When an In atom (with a share of the trapped electrons; neighbours O at 2.07, 2.10 and 2.36 Å; nearest metal In at 2.93 Å; 1.79 Å from the defect) at an O vacancy holding one H (charge -1; as H on metal; the missing O was bonded to 2 In and 1 Zn; nearest metals In at 1.8 Å, In at 1.8 Å, Zn at 2.0 Å, Ga at 3.0 Å and Ga at 3.4 Å) in amorphous InGaZnO4 (cooled at 3 K/ps) is calculated with r2SCAN (remark: a learned potential made the glass; metals trap two of the electrons, and in HSE06 such forms are almost never as stable as charge +1), the excess s-electron population in the atomic sphere over that of the same atom in the absence of the defect is 0.16.